First-principles data

SrAg$_{2}$Ge$_{2}$ (I4/mmm, tetragonal) by r2SCAN meta-GGA → mean Bader charge (Sr) 1.41 e, mean Bader charge (Ag) -0.26 e, mean Bader charge (Ge) -0.45 e
Nb$_{6}$CP$_{2}$ (C2/m, monoclinic) by r2SCAN meta-GGA → nearest neighbours (Nb–C) 2.20 Å, nearest neighbours (Nb–P) 2.54 Å